Within r²SCAN, migration of the Pt interstitial in zinc blende Si0.5Ge0.5 (an ordered alloy, path: the lowest for long-range travel, charge 0) (remark: not checked against measurements) is found to have a lowest principal value of the elastic dipole difference, saddle point minus orientation-averaged ground state (positive = expansive) of -5.2 eV, an intermediate principal value of the saddle-point elastic dipole tensor relative to the orientation-averaged ground state (positive = expansive) of -4.9 eV and a ΔP_max, largest principal elastic dipole of the transition state after subtracting the orientation-averaged ground-state dipole (positive for dilatation of the crystal) of 3.4 eV. Within DD-PBE0, interstitial H in amorphous In-Ga oxide (In:Ga = 2:1) (180-atom sample no. 8) (remark: a learned potential made the glass; the activation energy is too high, to judge by measurements) is found to have an E_m (long-range, from the deepest site), q = +1 of 1.47 eV. Within transition-state theory on rev-vdW-DF2//r2SCAN+rVV10, the reaction [C6H4N3]* + Hf(NMe2)4 → NMe2* + [C6H4N3]Hf(NMe2)3 (Hf(NMe2)4 = tetrakis(dimethylamido)hafnium) at a full inhibitor layer of benzotriazole (bound by benzotriazole + OH* → C6H4N3* + H2O; 2.1 per nm²), less one molecule per cell, on a-SiO2 with a surface OH coverage of 4.1 per nm² (in-plane cell area 1.45 nm², pressure of the gas 10 Pa) (remark: not checked against measurements; one patch of a glass that a learned potential made; the reference layer relaxed to a lower form; the slab has a lower form; with estimated vibrations) is found to have an E_a for desorption of the gaseous product (Arrhenius, 250 °C) of 1.27 eV and a log10(k_des/s⁻¹) of the gaseous product at 250 °C of 7.3. interstitial O near the interface of amorphous HfO2 on amorphous InGaZn4O7 (4.3 Å into the amorphous HfO2 from interface 1, bonded to 2 Hf + 1 O at charge +2, bonded to 3 Hf at charge -2, Fermi level at the VBM of amorphous InGaZn4O7, against O2 molecules) was studied in HISS (remark: one site in one model; not converged with the cell's size; not checked against measurements), where its E_f (q = +2) equals -2.77 eV, its E_f (q = +1) equals -1.58 eV, its E_f (q = -1) equals 3.14 eV and its E_f (q = -2) equals 5.17 eV. The reaction O-H* + HfCl4 → O-HfCl3* + HCl at a full inhibitor layer of trimethoxy(propyl)silane (bound by Si(nPr)(OMe)3 + H* → SiC5H13O2* + CH4O; 2.5 per nm²), less one molecule per cell, on a-HfO2 with a surface OH coverage of 6.7 per nm² (in-plane cell area 1.19 nm², pressure of the gas 10 Pa) was studied in transition-state theory on r2SCAN+rVV10 (remark: not checked against measurements; one patch of a glass that a learned potential made; with estimated vibrations), where its Arrhenius E_a of the reaction from the adsorbed state at 250 °C equals 0.67 eV, its log₁₀ of the Arrhenius prefactor for the surface reaction starting from the adsorbed state, in s⁻¹, at 250 °C equals 13.1, its log10 of the surface reaction rate constant relative to the adsorbed state, k in s⁻¹, T = 250 °C equals 6.6, its log10 of the back-reaction rate constant in s⁻¹ at 250 °C equals 8.1, its E_a for desorption of the gaseous product (Arrhenius, 250 °C) equals 0.34 eV and its log10 of the prefactor of desorption of the gaseous product in s⁻¹ at 250 °C equals 14.2. amorphous InGaZnO4 (defect-free, quenched sample 3) was studied in LAK ΔSCF on r2SCAN geometries (remark: such values missed their lab check; a learned potential made the glass), where its change in mean BE(O 1s) − mean BE(In 3d) vs. crystalline In2O3 equals 0.15 eV, its shift in the mean binding-energy separation (O 1s minus Ga 2p) with respect to crystalline β-Ga2O3 equals -0.24 eV and its change in mean BE(O 1s) − mean BE(Zn 2p) vs. crystalline ZnO equals -0.27 eV. the gas-phase reaction SiMe3(OiPr) → SiHMe3 + Me2CO was studied in PBE0-D3(BJ) (remark: not checked against measurements), where its enthalpy change of the reaction at 298 K equals 153.4 kJ mol⁻¹ and its reaction entropy change at 298 K, 1 bar equals 174 J/(mol K). Within harmonic transition-state theory on RPBE//rev-vdW-DF2, the reaction AlH3(N(CH3)3)* → AlH2(N(CH3)3)* + H* on Al/Ni-terminated NiAl(110) precovered with 12.8 Al per nm² (slab area 0.94 × 10⁻¹⁴ cm² per cell) (remark: may be too fast, as any rise to the separated fragments isn't counted) is found to have a log10 k_fwd (s⁻¹) at 200 °C of 11.1, a log10 k_fwd (s⁻¹) at 300 °C of 11.5, a log10 k_fwd (s⁻¹) at 400 °C of 11.8 and a log10 of the reactive sticking probability at 300 °C of -3.0. the reaction Si3H8* → SiH3SiHSiH3* + H* on Si-terminated CoSi2(111) precovered with 6.3 CH2CHCH2 per nm² (1.12 nm² cell) was studied in harmonic transition-state theory on RPBE//rev-vdW-DF2 (remark: the surface itself rearranges; the search may have missed a lower arrangement of the layer; the barrier may be too low, as DFT didn't follow the whole path), where its log₁₀ of the reaction probability per gas-surface collision at 300 °C, without blocking by the layer equals -32.1. A substitutional B impurity at the Si site in 4H-SiC (4H polytype, charge 0, spin 1/2, on the hexagonal site of Si, about Cs symmetry, nucleus: C with 1 B at 1.66 Å and 3 Si at 1.90 to 1.92 Å, 3.14 Å from the atom with the most spin) was studied in HSE, where its A(¹³C) principal value (smallest in magnitude) equals 3.48 MHz, its principal ¹³C hyperfine coupling constant of intermediate magnitude equals 4.05 MHz, its largest-magnitude principal value of the ¹³C hyperfine tensor equals 15.1 MHz and its core polarisation term of the ¹³C isotropic HFCC equals -3.85 MHz. H2O + Ge(SiH3)3(OSiH3) → Ge(OH)(SiH3)2(OSiH3) + SiH4 (in water) (non-ionized species at 1 mol·L⁻¹ in pure water, solvent not modeled explicitly) was studied in LC-ωPBE-D3(BJ)/SMD//B3LYP-D4 (remark: checked against only a few measurements), where its G(products) − G(reactants) at 25 °C equals -13.6 kJ mol⁻¹. Mo(321) with adsorbed MoI was studied in rev-vdW-DF2 (remark: this method missed its lab check; some starts fell apart, so it may be short-lived), where its ΔE_f (vs. Mo(s), HI(g), H2(g)) equals -2.23 eV. Within DFT-LDA, Mg-Zr co-doped wurtzite AlN with 8.33% Mg and 8.33% Zr on the cation sites (film orientation (0001), -1% biaxial strain, single quasi-random Al40Mg4Zr4N48 supercell, mono-domain) (remark: not checked against measurements) is found to have an e33 piezoelectric coefficient of 1.85 C m⁻², an e31 piezoelectric coefficient of -0.78 C m⁻², an e15 piezoelectric coefficient of -0.44 C m⁻² and an e31,f of -1.50 C m⁻². the reaction RuCp2(g) + 20 H2O(g) → Ru(s) + 10 CO2(g) + 25 H2(g) was studied in r2SCAN+rVV10//rev-vdW-DF2 (remark: this method missed its lab check, putting depositions too far uphill), where its reaction energy (electronic) equals 9.88 eV, its free energy of reaction, ΔG_r, at 200 °C and a partial pressure of 1 bar for each gas equals -1.47 eV, its free energy of reaction, ΔG_r, at 300 °C and a partial pressure of 1 bar for each gas equals -2.93 eV and its free energy of reaction, ΔG_r, at 400 °C and a partial pressure of 1 bar for each gas equals -4.46 eV. The reaction [C5H7O2]* + Ru(tmm)(CO)3 → [C5H7O2]Ru(tmm)(CO)2* + CO (Ru(tmm)(CO)3 = tricarbonyl(trimethylenemethane)ruthenium) at a full inhibitor layer of acetylacetone (enol) (bound by Hacac → C5H7O2* + ½ H2; 2.7 per nm²) on clean Cu(111) surface (1.48 nm² of surface per supercell) was studied in r2SCAN+rVV10 (remark: not checked against measurements; from a constrained structure, not a true saddle), where its energy of the transition state with respect to the separated reactants equals 1.73 eV and its barrier height measured from the adsorbed state equals 2.14 eV. the gas-phase reaction BH2(NEt2) → BH3 + EtN=CHMe was studied in transition-state theory on ωB97M(2)//PBE0-D3(BJ) (remark: not checked against measurements; the saddle lies below the separated products), where its log10(k∞/s⁻¹) at 200 °C equals -10.2, its log10(k∞/s⁻¹) at 300 °C equals -6.0 and its log10(k∞/s⁻¹) at 400 °C equals -3.1.